{"formula": "CrPSiO", "sg": "Pmc2₁", "case": "spins up-up-down-down", "xc": "DFT-PBEsol", "remark": "doubtful", "energy relative to the parallel start [meV per Cr atom]": -91.09}
{"formula": "FrCrS₂", "sg": "R3̄m", "case": "spins up-up-down-down", "xc": "BLYP+U", "remark": "doubtful", "energy relative to the parallel start [meV per Cr atom]": 51.28}
{"formula": "CrTi₂NbN₄", "sg": "Cm", "case": "spins up-up-down", "xc": "OFR2", "remark": "doubtful: it includes the strain energy of another functional's geometry", "energy relative to the parallel start [meV per Cr atom]": 40.83}
{"formula": "CrPt3", "sg": "P63/mmc", "case": "spins up-down-up-down", "xc": "OFR2", "remark": "doubtful", "energy relative to the parallel start [meV per Cr atom]": -19.34}
{"formula": "SrCuCrS₃", "sg": "P2₁/m", "case": "spins 90° spiral", "xc": "DFT-HSE06", "remark": "doubtful: the k-mesh, or the interpolation on it, may be too coarse", "energy relative to the parallel start [meV per Cr atom]": 66.03}
{"formula": "TlCrIO₆", "sg": "C2", "case": "spins up-up-down", "xc": "Hartree-Fock", "remark": "doubtful: the k-mesh, or the interpolation on it, may be too coarse", "energy relative to the parallel start [meV per Cr atom]": -3.671}
{"formula": "RuCrSb₂", "sg": "Pmc2₁", "case": "spins up-up-down-down", "xc": "WC", "remark": "doubtful", "energy relative to the parallel start [meV per Cr atom]": 71.80}